First-principles data

With DFT-PBE, we obtain for InAl6Sb7 (space group #160) (on the lattice of InGa6Sb7) a mean distance to the nearest neighbour of 2.702 Å and a mean distance from the Al site to its 4 nearest neighbours of 2.706 Å.

With DFT-PBEsol, we obtain for Pb3ZrTi2O9 (space group Pmm2) (+1.5% uniaxial strain along [100], other dimensions held) a mean distance to the nearest neighbour of 2.024 Å, a shortest distance from Pb to its first shell of neighbours of 2.473 Å and a longest distance from Pb to its first shell of neighbours of 2.916 Å.

With DFT-PBEsol, we obtain for a two-dimensional crystal of CdPb5O6 a mean distance to the nearest neighbour of 2.248 Å, a height between the outermost atoms of 2.490 Å, a lattice constant a of 4.261 Å, a lattice constant b of 11.47 Å and a mean distance from the Pb site to its 4 nearest neighbours of 2.330 Å.

Calculations on FeSbS4 (space group #8) (+2.25% shear strain between [010] and [001]) with PBE+D3(BJ) yield a mean distance to the nearest neighbour of 2.449 Å, a shortest distance from Fe to its first shell of neighbours of 2.304 Å and a longest distance from Fe to its first shell of neighbours of 2.329 Å.